DFT results

Calculations on three-coordinate B bonded to three Si atoms in place of a dangling-bond C near the boundary between SiO2 and the ±(0001) faces of 4H-SiC (at a depth of 1.0 Å in 4H-SiC, measured from interface 2 between its C face (000-1) and SiO2) with r2SCAN (remark: one site in one model; not checked against measurements) yield a passivation reaction energy (negative if exothermic) exchanging atoms with α-rhombohedral B and graphite (Fermi level at mid-gap of 4H-SiC) of 1.09 eV.